DFT results

Within HSE06-D3(BJ)//r2SCAN+rVV10, the reaction [C2H3O2]* + HfCp2Cl2 → Cl* + [C2H3O2]Hf(C5H5)2Cl* (HfCp2Cl2 = dichlorobis(cyclopentadienyl)hafnium) at a full inhibitor layer of acetic acid (bound by AcOH + OH* → C2H3O2* + H2O; 6.7 per nm²), less one molecule per cell, on OH-terminated amorphous HfO<sub>2</sub> (6.7 OH nm⁻²) (1.19 nm² cell) (remark: not checked against measurements; one patch of a glass that a learned potential made) is found to have an E(adsorbed products) − E(separated reactants) of 0.27 eV. the reaction CH3NCH2* → CH3NCH* + H* on Co(0001) was studied in rev-vdW-DF2 (remark: not checked against measurements), where its Δ<sub>r</sub>E for separately adsorbed species equals -0.39 eV. adsorbed CHCHCHCCH on Si-terminated NiSi<sub>2</sub>(111) was studied in optB88-vdW//rev-vdW-DF2 (remark: the same calculation in rev-vdW-DF2 missed its lab check), where its formation energy referenced to gas-phase CH<sub>4</sub> and H<sub>2</sub> equals 6.24 eV. the gas-phase dissociation Ga(MeCp)Me2⁻ → Ga(MeCp)Me⁻ (rearranged) + CH3 was studied in ωB97M-V//ωB97X-D3(BJ) (remark: not checked against measurements), where its 0 K dissociation energy equals 1.59 eV. Within HSE06 on r2SCAN+rVV10 geometries, polar orthorhombic (Pca21) Hf<sub>0.5</sub>Zr<sub>0.5</sub>O<sub>2</sub> with Cd on 6.25% of the cation sites and compensating vacancies on 3.12% of the O sites (stress-free, one quasi-random Hf15Zr15Cd2O62 cell, uniform polarization reversal with the polar and spacer layers swapping roles) (remark: not checked against measurements) is found to have a polarization switching barrier of 57.1 meV per formula unit. Within LAK on r2SCAN geometries, an In atom (bonded to 6 O; 3.37 Å from the defect) at an O vacancy holding two H (charge +2; as one H on metal and a hydroxyl; the missing O was bonded to 3 In and 1 Zn; nearest metals In at 1.8 Å, Zn at 2.0 Å, In at 2.4 Å, In at 2.6 Å and Ga at 3.5 Å) in amorphous-phase InGaZnO<sub>4</sub> (remark: such values missed their lab check, which had only other elements; a learned potential made the glass; includes a lasting rearrangement of the glass) is found to have a ¹¹⁵In NQCC (C_Q) of -237 MHz. Within r2SCAN+rVV10, a 5-atom Ag cluster on TiN(111) capped by 1 ML F occupying the N sites of the following layer (lowest heaped or upright form) (remark: an idealized termination) is found to have a shortest Ag-Ag distance in the cluster of 2.64 Å, a closest contact with a surface F atom of 2.59 Å, a Q<sub>Bader</sub> of the cluster of 0.40 e, a Σm_Hirshfeld over the cluster atoms (spin only) of 0.7 μB and an E<sub>adh</sub> (vs. isolated cluster at its as-adsorbed geometry, positive if bound) of 0.75 eV. Within r2SCAN+rVV10, one N2 molecule in bond-switching model of amorphous SiO<sub>2</sub> at normal density (at one cell's bottleneck, in a ring of 7 Si and 7 O atoms, centred 2.38 Å from the nearest atom of the undisturbed glass, closest contact N to O 2.53 Å) (remark: the glass is a bond-switching model) is found to have a length of the diffusive jump over the energy barrier of 4.1 Å, a maximum net host-atom displacement Δr<sub>max</sub> for the jump of 0.3 Å, an activation energy for that single hop out of the shallower well (coarser computational settings) of 0.36 eV and a saddle-point energy of that single hop relative to its lower-energy endpoint (lower-precision settings) of 0.45 eV. Within LAK on r2SCAN geometries, an H atom (neighbours Zn at 2.03 Å (which has 4 O), Zn at 2.06 Å (4 O); nearest O at 2.22 and 2.51 Å) with the most spin in its sphere at interstitial H (charge 0; as H on metal; nearest metals Zn at 2.0 Å, Zn at 2.1 Å, Ga at 2.8 Å, Zn at 2.9 Å and Ga at 3.0 Å) in a-InGaZnO (In:Ga:Zn = 2:2:1) (remark: a learned potential made the glass; this form is never the stable one in HSE06) is found to have a spin-up minus spin-down s-electron count in the atomic PAW sphere of 0.308 electrons. Within r²SCAN, a complex of interstitial H and Mg replacing Si in 4H-silicon carbide (4H polytype, charge -1, Cs symmetry) is found to have a H–C bond length at the defect of 1.086 Å and a net integrated spin magnetization of 0 μB. Within r²SCAN, an In atom (bonded to 6 O; 3.79 Å from the defect) at an O vacancy (charge 0; the missing O was bonded to 2 In and 1 Zn; nearest metals In at 1.6 Å, In at 2.3 Å, Ga at 2.8 Å, Zn at 2.9 Å and Ga at 3.4 Å) in amorphous In-Ga-Zn oxide (In:Ga:Zn = 3:2:1) (remark: such values missed their lab check, which had only other elements; a learned potential made the glass) is found to have a ¹¹⁵In NQCC (C_Q) of -203 MHz and an asymmetry parameter η of the electric field gradient tensor of 0.54. Within LAK on r2SCAN geometries, a Zn atom (bonded to 4 O; 3.68 Å from the defect) at interstitial H (charge -1; as a hydroxyl; nearest metals Zn at 2.5 Å, Zn at 2.5 Å, In at 2.5 Å, Zn at 2.6 Å and Zn at 2.8 Å) in amorphous In-Zn oxide (In:Zn = 1:2) (remark: such values missed their lab check; a learned potential made the glass; metals trap two of the electrons, and in HSE06 such forms are almost never as stable as charge +1) is found to have a ⁶⁷Zn quadrupole coupling constant (C_Q) of -22.8 MHz. Within ωB97M-V//ωB97X-D3(BJ), gaseous OsO3F (name: fluorotrioxoosmium) is found to have an Os 5d contribution to the orbital occupied by the extra electron at the optimized anion geometry of 44 %, an O 2p contribution to the orbital occupied by the extra electron at the optimized anion geometry of 35 %, an Os 6s contribution to the orbital occupied by the extra electron at the optimized anion geometry of 13 %, a F 2p contribution to the orbital occupied by the extra electron at the optimized anion geometry of 6 % and a root-mean-square (RMS) radius of the orbital occupied by the extra electron in the geometry-optimized anion of 1.5 Å. Within r2SCAN ΔSCF on r2SCAN+rVV10 geometries, a surface O atom (bonded to H and 2 Sr; accepting an H bond from O; level with the surface's top heavy atom; one of 4 alike) of hydroxylated tetragonal SrTiO3(001), SrO-ended, with 3.3 OH that bridge two Sr and 3.3 lattice OH per nm² (remark: its lab check passed, but had no case like this; the real surface's full reconstruction is left out; the surface is metastable, as it has a lower form) is found to have an O 1s XPS binding energy on the vacuum scale with single-line experimental calibration of 534.51 eV, a binding energy offset of the oxygen 1s photoemission peak from the substrate's own peak of 2.02 eV, a ΔBE_initial(O 1s) vs. substrate peak of 0.23 eV and a final-state term of ΔE<sub>B</sub>(O 1s) relative to the substrate peak of 1.79 eV. the gas-phase dissociative ionization e⁻ + Li(O2CH) → Li + O2CH⁺ (rearranged) + 2 e⁻ was studied in CCSD(T)//ωB97X-D3(BJ) (remark: not checked against measurements), where its 0 K thermochemical limit for the reaction equals 12.88 eV. Within transition-state theory on optB88-vdW//r2SCAN+rVV10, the reaction [CHO2]* + MoCl5 → Cl* + [CHO2]MoCl4* at a full inhibitor layer of HCOOH (bound by HCOOH + OH* → CHO2* + H2O; 4.5 per nm²) on OH-terminated amorphous Al<sub>2</sub>O<sub>3</sub> (7.2 OH nm⁻²) (1.11 nm² cell, gas at 10 Pa) (remark: not checked against measurements; an unconfirmed saddle; in the adsorbed product the ligand only bridges to the surface; one patch of a glass that a learned potential made; the product can fall back, so it assumes a further step that takes 1 s; the slab has a lower form; with estimated vibrations) is found to have a log10 of the net rate per site in s⁻¹ at 250 °C, for this reaction in the absence of competing ones of -9.1, a log10 of the net rate per site in s⁻¹ at 400 °C, for this reaction in the absence of competing ones of -10.2 and a log10 of the net rate per site in s⁻¹ at 550 °C, for this reaction in the absence of competing ones of -11.0. tricarbonyl(1,3-cyclohexadiene)ruthenium adsorbed on β-Si3N4(0001) with 6.0 NH2 and 6.0 NH per nm² (coverage 0.67 per nm², intact) was studied in r2SCAN+rVV10, where its slab deformation energy equals 0.02 eV, its adsorbate deformation energy equals 0.01 eV, its adsorbate-surface interaction energy E<sub>int</sub> at the adsorbed geometry equals -0.65 eV and its nonlocal dispersion component of E<sub>ads</sub> equals -0.43 eV. Within r2SCAN+rVV10, wurtzite GaN doped with Mg on 12.5% of cation sites and charge-compensated by vacancies on 4.17% of the N sites (stress-free, one quasi-random Ga42Mg6N46 cell, uniform polarization reversal through the layered hexagonal structure) (remark: this method missed its lab check; real films switch at far lower fields) is found to have an E<sub>c</sub>,int from the path's maximum slope, forward direction of 35.5 MV/cm and an intrinsic switching field from the maximum slope of the energy path, backward of 36.2 MV/cm. GeF(NH<sub>2</sub>)<sub>2</sub>⁻ formation by electron attachment to gas-phase GeF<sub>2</sub>(NH<sub>2</sub>)<sub>2</sub> with loss of a neutral fluorine atom was studied in B2GP-PLYP-D3(BJ)//ωB97X-D3(BJ) (remark: not checked against measurements), where its 0 K thermochemical limit for the reaction equals 3.46 eV. Within HSE06//r2SCAN+rVV10, the removal of one surface atom as SiF3(g) on Si(100) 2×1 with both atoms of every dimer bearing one H, after 2.5 HF per nm² have adsorbed (1.18 nm² cell) (remark: not checked against measurements; a rebuilt layer, which a real surface needn't reach; an upper bound) is found to have a minimum removal energy over the sites sampled, any ligands coming from the surface of 2.45 eV. solid Ga(dmap)2(Me) (molecular crystal, space group P-1, 2 formula units per primitive cell) was studied in r2SCAN+rVV10//rev-vdW-DF2 (remark: the same calculation in rev-vdW-DF2 missed its lab check on differences between like compounds; melting and decomposition are ignored), where its log10 VP (Pa, 25 °C) equals -2.3, its log10 VP (Pa, 50 °C) equals -0.9, its log10 VP (Pa, 100 °C) equals 1.5, its log10 VP (Pa, 150 °C) equals 3.3 and its sublimation temperature at 1 Torr vapor pressure equals 390 K. the aqueous cleavage of the Si-O bond of Si(OSi(OH)3)2F-OSi(OH)3 (a cluster model of SiO2) by F⁻ (3 further explicit waters, etchant at 1 mol/L, associative path) was studied in LC-ωPBE-D3(BJ)/SMD//B3LYP-D4 (remark: this method missed its lab check; in ωB97M-V/SMD it lies below a neighboring minimum, so is no barrier from that side), where its Gibbs energy of activation Δ‡G for TS1 measured from the isolated reactants (formation of the Si-F bond, 25 °C) equals 25.3 kJ mol⁻¹. Within ωB97X-D3(BJ), gaseous B(CH2tBu)Cl2 (name: dichloro(neopentyl)borane) is found to have a Hirshfeld charge on B of 0.17 e, a Hirshfeld charge on the neopentyl ligand of -0.02 e and a Hirshfeld charge on each Cl atom of -0.07 e. a free pair of neutral niobium and tantalum atoms (lowest electronic state found, spin-unrestricted) was studied in scalar-relativistic r2SCAN, where its excess of α over β electrons at an interatomic distance of 1.4 Å equals 0.00, its excess of α over β electrons at an interatomic distance of 1.5 Å equals 0.00, its excess of α over β electrons at an interatomic distance of 1.6 Å equals 2 and its excess of α over β electrons at an interatomic distance of 1.8 Å equals 2.